Simulation summary

compound; symmetry; system; functional; remark; result; observed
tetragonal technetium fluoride TcF4; I4/mmm, #139; temperature: 300; Boltzmann equation in r2SCAN+rVV10; without scattering by spins; "mean lattice thermal conductivity in r2SCAN (with dispersion forces for layers and chains) at 300 K 7.50 W/(m K); lattice thermal conductivity in its worst direction at 300 K by the Boltzmann equation in r2SCAN 2.89 W/(m K); ratio of the best direction's lattice thermal conductivity to the worst's at 300 K by the Boltzmann equation in r2SCAN 3.38"; -
Li2GeSe3; Pmmn; -; DFT-r2SCAN; -; net moment 0.0 μB/atom; -
1T'-MoTe2; -; -; r2SCAN+rVV10; -; "density 7.46 g/cm³; energy above competing phases 15 meV/atom; cohesive energy 3.96 eV/atom; states at Fermi level 0.212 per eV per atom"; "density = 7.67 g/cm³ (β, monoclinic); MoTe2 (P63/mmc): cohesive energy = 4.05 eV per atom (heats of formation)"
orthorhombic CsSnBi intermetallic; Cmc21, #36; -; DFT-r2SCAN; -; "density 6.16 g/cm³; energy above competing phases -10 meV/atom; cohesive energy 2.46 eV/atom"; -